First-principles data

The reaction [CH3O3S]* + HfCl4 → Cl* + [CH3O3S]HfCl3 at a full inhibitor layer of methanesulfonic acid (bound by MeSO3H + NH2* → CH3SO3* + NH3; 3.4 per nm²) on a-Si₃N₄ with an areal density of 4.3 per nm² for NH₂ and 4.3 per nm² for NH (1.16 nm² periodic slab, gas held at 10 Pa) was studied in transition-state theory on rev-vdW-DF2//r2SCAN+rVV10 (remark: not checked against measurements; its edge-sharing tetrahedra may be unusually reactive; one patch of a glass that a learned potential made; the slab has a lower form; with estimated vibrations), where its Arrhenius activation energy of desorption of the gaseous product (250 °C) equals 0.80 eV and its log10 of the rate constant of desorption of the gaseous product in s⁻¹ (250 °C) equals 11.7.

A Zr atom (bonded to 4 Cl, and to 4 Rh of the surface) of intact adsorbed ZrCl4 on pristine rhodium (111) substrate (coverage 1.01 × 10¹⁴ cm⁻²) was studied in PBEsol ΔSCF on r2SCAN+rVV10 geometries (remark: its lab check passed, but had no case like this; its calibration, in a metal, may not carry over; less sure for a transition metal in a compound), where its core-level Zr 3d5/2 binding energy (from the Fermi level, calibrated to one measured line) equals 180.11 eV.

Within RPBE//r2SCAN+rVV10, the reaction Al(TMEDA)* + 3 F* → Al vacancy + AlF3(TMEDA)(g) (TMEDA = tetramethylethylenediamine) at a top Al atom (originally bonded to 4 F and 2 O) on amorphous AlOF (a-AlOF) (rebuilt surface, 1.39 nm² simulation cell) (remark: not checked against measurements; a state may be metastable; one site of one small amorphous model) is found to have a desorption energy of the etch product of 1.15 eV.

An N atom (bonded to H, N and C) of intact adsorbed benzotriazole on clean Si(100)-p(2×2) with buckled dimers (coverage 0.85 × 10¹⁴ cm⁻²) was studied in PBEsol ΔSCF on r2SCAN+rVV10 geometries (remark: not checked against measurements; less sure, as electrons probably drifted into a level that the hole pulls down), where its core-level N 1s binding-energy shift (relative to N bonded to H, C and N in gaseous benzotriazole) equals -0.09 eV.